At the r²SCAN level, a dilute O dopant on a B site (OB) in Fe<sub>2</sub>AlB<sub>2</sub> MAB phase shows an E<sub>sol</sub> at the solubility limit of 5.71 eV and a volume change ΔV of 4.8 Å³ per solute atom.
According to r²SCAN, the (010) surface plane of dicalcium stannate (#55) (top layer O, then Ca, from the bulk band edges) has an E<sub>vac</sub> − E<sub>VBM</sub> of 5.28 eV.